[vdW-DF3-opt1] CsCl-type AlY (remark: doubtful: it includes the strain energy of another functional's geometry): formation energy = -0.46 eV/atom
[rev-vdW-DF2] Pd2AuAgSn4 (space group P-3m1): density of states within about 0.4 eV of the Fermi level = 0.414 states/eV per atom
[PBEsol] InAl3P2As2 (space group P1): lattice constant a = 4.008 Å, lattice constant b = 6.931 Å, lattice constant c = 6.949 Å
[WC] Rb2TiCl4Br2 (space group I4/mmm), Se substituting for Cl, 1 in 16: theoretical widest gap near the Fermi level = 0.578 eV, theoretical gap between filled and empty levels = 0.578 eV
[HSE06] Ni3N (space group P6322), (11-20) surface, 9.1 Å film: theoretical band gap = 0.00 eV
[r2SCAN] As₄Ca₃Cu₂Mg₂ (space group P-3m1), Cd_Cu defect, site fraction 1/6: lattice constant a = 4.264 Å, lattice constant c = 15.18 Å, mean distance from the doped site to its 3 nearest neighbours = 2.607 Å, change in volume per atom = 2.137 %
[PBEsol] ordered Sr₀.₅Ca₂.₅Mg₂ (space group P4/mmm), Hf_Ca defect (site 2 of 3), site fraction 1/20: density of states within about 0.4 eV of the Fermi level = 0.978 states/eV per atom
[HISS] HfS₆SnTi (space group Cm), atomically thin sheet, 3L: theoretical smallest direct gap = 2.111 eV, hole mass (harmonic mean over directions) = 0.402 m_e
[r2SCAN] Ta3In (space group P4/mmm): volume = 18.7 Å³/atom
[PBEsol] Co2Cu2In2BiSb (space group Pm): density of states within about 0.4 eV of the Fermi level = 0.598 states/eV per atom, shear modulus (Hill average) = 43.68 GPa, Young's modulus (Hill average) = 115.8 GPa, highest zone-centre vibration of the computed cell = 226.5 cm⁻¹, energy of mixing from CoCuInBi and CoCuInSb in the Pmn21 structure = 8.135 meV/atom, Poisson's ratio (Hill average) = 0.326
[r2SCAN+rVV10] NbPd₆Zn (space group P4/mmm), neutral Vac_Pd defect (next to 4 Nb and 8 Pd), 32 atoms per supercell, pure elements as reference: formation energy = 2.02 eV
[r2SCAN] MgYZn (space group P-62m), (10-10) surface, 12.9 Å film: surface energy = 1.32 J/m2
[PBEsol] Ca₂SrTe₃(11-20) surface (space group P-3m1), 13.6 Å thick film: electron affinity = 2.90 eV
[r2SCAN] BiIrSc (space group F-43m), neutral Arᵢ defect, 24 atoms per supercell, pure elements as reference: formation energy = 4.30 eV
[HSE06] Br₂Cl₄Cs₂S (space group I4/mmm), I_Br defect, site fraction 1/8: theoretical widest gap near the Fermi level = 2.531 eV, theoretical gap between filled and empty levels = 2.531 eV
[HSE12] CeTi2O6 (space group P-31m): theoretical band gap = 4.02 eV [expt.: CeTi2O6 (C2/m): band gap 2.7 eV]
[r2SCAN+SOC] Fe₂P₂U (space group P4/nmm), Mn_Fe defect (4-fold site), 12.5% Mn-doped (remark: doubtful): net spin moment of the cell = 0.921 μB, largest spin moment on one atom = 0.876 μB, largest orbital moment on one atom, in size = 0.501 μB
[HSE06] In₈Pt₆Si (space group R-3): density of states within about 0.4 eV of the Fermi level = 0.199 states/eV per atom
[r2SCAN+D3(BJ)] I₂La₂Pb (space group P-3m1), atomically thin sheet, 2L: cleavage energy = 0.20 J/m2
[MACE-MPA-0 (machine-learned potential)] CaCoGa₄Ni₂(11-20) surface (space group R-3m), 4.0 Å thick film: surface energy = 1.07 J/m2
[HSE06] BaIrP (space group P213), S substituting for P, 1 in 8: substitution energy = 0.04 eV
[HSE06] Cu₄PdZn₅, (110)-oriented slab, approximately 8 Å thick, with Al on the outermost Zn sites (remark: doubtful): work function = 4.71 eV
[PBEsol] hafnium germanate (space group C2/c) (remark: doubtful: it relaxed to a cell whose proportions differ from the given one's by over 8%): theoretical widest gap near the Fermi level = 4.267 eV, theoretical gap between filled and empty levels = 4.267 eV
[optPBE-vdW] Ti4AlN3 (space group P63/mmc): formation energy = -1.58 eV/atom